SrCuCo2F8 (space group Cmmm), (010) surface, 10.8 Å film by DFT (PBEsol) (remark: doubtful: the cell isn't fully relaxed) → work function 5.52 eV
tetragonal LaNbMnGe2 (space group I-4m2), (100) slab, film 8.1 angstroms in thickness by DFT (PBEsol) → total magnetic moment per atom 0.38 μB/atom